First-principles data

The P_Bi defect in scandium zirconium bismuth arsenide Sc2Zr2BiAs [I4mm] (substituted fraction x = 1/5) was studied in DFT-HSE06, where its density of states within about 0.4 eV of the Fermi level equals 0.676 states/eV per atom.
The neutral V_Sc defect in Sc2SbTe [R-3m] (28 atoms/cell) was studied in OFR2, where its density of states within about 0.4 eV of the Fermi level equals 0.430 states/eV per atom.
Within vdW-DF-cx, the neutral V_Ti defect in titanium silicide TiSi [Cmmm] (32 atoms/cell) is found to have a density of states within about 0.4 eV of the Fermi level of 0.644 states/eV per atom.
Within DFT-r2SCAN, the La-Au-Cu-Sn compound La2AuCu4Sn3 [C222] is found to have a density of states within about 0.4 eV of the Fermi level of 0.418 states/eV per atom.
Ag substituting for Ni in HfNi2Si2 [I4/mmm] (1 in 10) was studied in DFT-HSE06, where its density of states within about 0.4 eV of the Fermi level equals 0.329 states/eV per atom.
Within BEEF-vdW, the Sc-Ru-Ir compound Sc6Ru4Ir [Imm2] is found to have a density of states within about 0.4 eV of the Fermi level of 0.656 states/eV per atom and an energy of mixing from Sc6Ir5 and Sc6Ru5 in the Immm structure of 0.155 meV/atom.
Within DFT-HSE06, Se substituting for B in alpha-MoB2 [P6/mmm] (1 in 16) is found to have a density of states within about 0.4 eV of the Fermi level of 0.396 states/eV per atom.
Within HISS, the Te_Se defect (site 2 of 4) in 4Hc-TaSe2 (substituted fraction x = 1/24) is found to have a density of states within about 0.4 eV of the Fermi level of 0.531 states/eV per atom.
Y substituting for Hf in Hf2V2C3 [C2/m] (1 in 10) was studied in vdW-DF3-opt2, where its density of states within about 0.4 eV of the Fermi level equals 0.414 states/eV per atom.
Within OFR2, the Cd_Al defect (next to 4 Co and 4 Ni) in Co-Ni-Al compound CoNi3Al4 [Pmmm] (substituted fraction x = 1/16) is found to have a density of states within about 0.4 eV of the Fermi level of 0.530 states/eV per atom.
Within DFT-PBEsol, the neutral V_Hf defect in Hf2FePdCu2Al2 [Pmm2] (32 atoms/cell) is found to have a density of states within about 0.4 eV of the Fermi level of 0.651 states/eV per atom, a net spin moment of the cell of 0.001 μB and a largest spin moment on one atom of 1.284 μB.
Within DFT-r2SCAN, the Fe_Cu defect in rhodium copper selenide RhCuSe4 [P2/m] (substituted fraction x = 1/4) is found to have a density of states within about 0.4 eV of the Fermi level of 0.236 states/eV per atom, a spin polarisation near the Fermi level of -10.46 %, a net spin moment of the cell of 2.943 μB and a largest spin moment on one atom of 2.972 μB.
the barium gallium silicide Ba5GaSi2 [I4/mcm] was studied in vdW-DF3-opt2, where its density of states within about 0.4 eV of the Fermi level equals 0.937 states/eV per atom.
La2IrRh3Ga4 [P-4m2] was studied in DFT-HSE06, where its density of states within about 0.4 eV of the Fermi level equals 0.417 states/eV per atom.
The Au_Pd defect in Rh-Pd-Al compound Rh2PdAl3 [P4/mmm] (substituted fraction x = 1/4) was studied in LAK, where its density of states within about 0.4 eV of the Fermi level equals 0.289 states/eV per atom.
Within DFT-PBEsol, the P_Te defect (site 1 of 3) in Y3GeTe2 [C2/m] (substituted fraction x = 1/12) is found to have a density of states within about 0.4 eV of the Fermi level of 0.293 states/eV per atom.